With r²SCAN+rVV10, we obtain for cubic Ti₃Zn₂Se₂S₆ (space group P4₃32, #212) a net magnetic moment of 0.0 μB/atom.
Calculations on monoclinic silver hafnium fluoride (AgHfF₇) (space group P2₁, #4) with r²SCAN+rVV10 yield a bulk modulus of 57 GPa.